| formula | method | remark | dissociation energy at 0 K [eV] |
|---|---|---|---|
| dissociation of gaseous CrF into Cr and F atoms | B2GP-PLYP-D3(BJ)//ωB97X-D3(BJ) | not checked against measurements | 4.83 |
| gas-phase dissociation SiH2(vinyl) → SiH2 + C2H3 | B2GP-PLYP-D3(BJ)//ωB97X-D3(BJ) | not checked against measurements | 3.25 |
| reaction PHF2(g) → PF2(g) + H(g) | CCSD(T)//ωB97X-D3(BJ) | not checked against measurements | 3.18 |
| gas-phase dissociation InMe3(OMe2) → InMe2(OMe2) + CH3 | PBE0-D3(BJ)//ωB97X-D3(BJ) | not checked against measurements | 2.71 |